Within RPBE//r2SCAN+rVV10, the etch step H2O2(g) → H2O (near the surface, with no covalent bond to it) + O (on its neighbour Si and a further Si), with the surface's Si-Si parted (the first reaction of H2O2 near the Si-Si back bond of (*Ge)(*Si)(*SiH)SiH; Ge in place of one of the site's Si neighbours) on (2×1) Si(100) with H on every dimer atom, one each (in-plane supercell area: 1.18 nm2) (remark: r2SCAN+rVV10 missed its lab check on barriers; another bond may react more easily) is found to have an activation barrier (from the adsorbed state) of 0.86 eV, a transition-state energy (relative to the separated reactants) of 1.00 eV, a reverse barrier of 4.94 eV and an overall barrier (largest rise from any state to a later one) of 1.00 eV.
Within r2SCAN with HSE06 band edges, a Ti-for-In substitution (TiIn) in wurtzite InN (space group P6_3mc) (remark: a further charge may be stable; this method missed its lab check) is found to have a highest stable charge of 1 e and a lowest stable charge of 0.00 e.
Within LDA on r2SCAN+rVV10 geometries, a free-standing (001) film of 6 cation layers cut from polar orthorhombic (Pca21) Hf0.5Zr0.5O2 (polar axis c, Hf and Zr in alternate planes, 1×2 cell, with 2 × (OH⁻ added on the positive face and H⁺ added on the negative face), doped with 1 Sr for Hf and 1 O vacancy per 53 Å² cell, dopants in the outermost cation layer at the polarization's positive face) (remark: the same calculation in r2SCAN+rVV10 missed its lab check; includes a lasting rearrangement of the host; the doped film is only metastable with the dopants in the middle) is found to have a segregation energy from the film's middle (negative if favorable) of -1.251 eV per Sr.
Within RPBE//rev-vdW-DF2, an adlayer of CN on W(110) (1.14 nm² cell) is found to have a mean formation energy per adsorbate (0.9 per nm², against CH4(g), NH3(g) and H2(g)) of 0.93 eV, a mean formation energy per adsorbate (1.8 per nm², against CH4(g), NH3(g) and H2(g)) of 0.88 eV, a mean formation energy per adsorbate (2.6 per nm², against CH4(g), NH3(g) and H2(g)) of 0.93 eV, a mean formation energy per adsorbate (3.5 per nm², against CH4(g), NH3(g) and H2(g)) of 0.96 eV, a mean formation energy per adsorbate (4.4 per nm², against CH4(g), NH3(g) and H2(g)) of 1.10 eV and a mean formation energy per adsorbate (5.3 per nm², against CH4(g), NH3(g) and H2(g)) of 1.21 eV.
The band of the Si-O stretch of OH bonded to Si (mixed with the bend of OH bonded to Si; motion of the slab's own bonds; the lower in wavenumber of 2 such; one mode per cell) at the reacting site after the step O-H* + MoOCl4 → O-MoOCl3* + HCl on α-cristobalite SiO2(101) with 4.9 single silanols per nm² (1.6 nm² cell) was studied in DFT (PBEsol) (remark: not checked against measurements; the product may have lower forms; less sure, as it couples to atoms that were held), where its infrared intensity (per cell, field normal to the surface) equals 19 km/mol.
Within transition-state theory on HSE06-D3(BJ)//r2SCAN+rVV10, aniline adsorbed on clean, unfunctionalized surface of amorphous HfO2 (1.19 nm² periodic slab model) (remark: not checked against measurements; one patch of a glass that a learned potential made) is found to have a Arrhenius activation energy of molecular desorption (250 °C) of 2.17 eV, a log10 of the rate constant of molecular desorption in s⁻¹ (150 °C) of -7.7, a log10 of the rate constant of molecular desorption in s⁻¹ (250 °C) of -2.8, a log10 of the rate constant of molecular desorption in s⁻¹ (350 °C) of 0.6 and a log10 of the rate constant of molecular desorption in s⁻¹ (450 °C) of 3.0.
Within PBE0-D3(BJ), gaseous Te(SiH3)Cl is found to have a dipole moment of 2.00 D, a HOMO energy of -6.59 eV, a calculated HOMO-LUMO gap of 3.99 eV, a zero-point energy of 68.2 kJ/mol, a standard entropy at 298 K of 332 J/(mol K) and a harmonic wavenumber of the strongest infrared band of 863 cm-1.
The reaction N-H* + BuCCH → N-(BuCCH·H)* (BuCCH = 1-hexyne) on amorphous Si3N4 with surface densities of 4.3 NH2 and 4.3 NH per nm² (1.16 nm² periodic slab model) was studied in optB88-vdW//r2SCAN+rVV10 (remark: not checked against measurements; its edge-sharing tetrahedra may be unusually reactive; one patch of a glass that a learned potential made; the slab has a lower form), where its reaction energy (from the separated reactants to the adsorbed products) equals -1.88 eV.
Within DFT-LDA, polar orthorhombic (Pca21) ZrO2 with Sc on 3.12% of the cation sites and V on 3.12% of the cation sites (fully relaxed, single Zr30ScVO64 SQS) (remark: not checked against measurements) is found to have a mean optical permittivity of 5.63.
Within DFT (PBEsol), a Co interstitial defect (Co_i) in wurtzite GaN (space group P6_3mc) (in the lowest-energy configuration along its migration path) (remark: not checked against measurements) is found to have a relaxation volume (charge +2, Fermi level at the valence band top) of 11.9 Å³ and a relaxation volume (charge +2, Fermi level at the conduction band bottom) of 23.1 Å³.
A Zn atom (bonded to 4 O at 1.90 to 2.06 Å) in amorphous InGaZnO4 of low density (5.24 g/cm³) (defect-free, quenched sample 2) was studied in LAK on r2SCAN geometries (remark: such values missed their lab check; a learned potential made the glass), where its quadrupole coupling C_Q of ⁶⁷Zn equals -20.2 MHz.
gaseous TaMe4⁻ (triplet, anion of: tetramethyltantalum) was studied in r2SCAN-D4//ωB97X-D3(BJ) (remark: the singlet is spin-contaminated, so the true gap is probably about twice this), where its electronic energy of the singlet relative to the triplet equals 0.25 eV.
Within DLPNO-CCSD(T)/CBS//B3LYP-D4 plus ωB97M-V/SMD solvation, the aqueous reaction H3PO4 + Si(OH)2(SiH3)2 → Si(OH)2(SiH3)(OP(O)(OH)2) + SiH4 (undissociated molecules at 1 mol/L in pure water, no explicit solvent) (remark: checked against only a few measurements) is found to have a Gibbs energy of reaction at 25 °C of -121.8 kJ/mol.
Within RPBE//rev-vdW-DF2, the reaction MoH2Cp2* → MoHCp2* + H* on Mo(110) precovered with 11.4 H per nm² (1.75 nm² cell) is found to have an energy of the transition state relative to the gas-phase reactant of -0.64 eV.
Within HISS, interstitial H in amorphous In-Ga-Zn oxide (In:Ga:Zn = 5:1:3) (168-atom sample no. 6) (remark: a learned potential made the glass; the activation energy is too high, to judge by measurements) is found to have a long-range migration barrier from the deepest site (charge +1) of 1.68 eV.
gaseous Al(vinyl)Cl2 (name: dichloro(vinyl)aluminium) was studied in binary-encounter-Bethe (BEB) theory on Hartree-Fock orbitals with an ωB97M-V threshold (remark: not checked against measurements), where its peak total electron-impact ionization cross section equals 13.2 Å² and its electron energy at the peak of the ionization cross section equals 70 eV.